Computed values

Crystal & Symmetry & System & Theory & Remark & N↑ − N↓ in the atom's Voronoi cell [electrons] \\
\hline
3C-SiC & F-43m & B on C's site next to P on Si's site, 3C polytype, charge +1, spin 1/2, about Cs symmetry, nucleus: Si with 3 C at 1.87 to 1.90 Å and 1 B at 2.01 Å, 2.01 Å from the atom with the most spin, mean of 2 alike & PBEsol on HSE06 geometries & probably depends on the cell's size & 0.048 \\